When orthorhombic CsLaMnS3 in Cmcm, No. 63 is calculated with r2SCAN+rVV10, the formation energy is -1.8 eV/atom.